Calculated properties

CuPd2PtO6 (Cmmm) by r²SCAN+U → plasma frequency 1.72 eV, Fermi velocity v_F (rms) 2.88 ×10⁵ m/s, ρ_0 × λ 51.1 ×10⁻¹⁶ Ω m², ω_p,min 0.69 eV, maximum plasma frequency 2.60 eV, figure of merit ρλ along the optimal transport axis 24.5 ×10⁻¹⁶ Ω m²
YSc2Ir9 (R-3m, no. 166) by r2SCAN → avg. Bader charge (Y) 1.85 e, avg. Bader charge (Sc) 1.71 e, avg. Bader charge (Ir) -0.59 e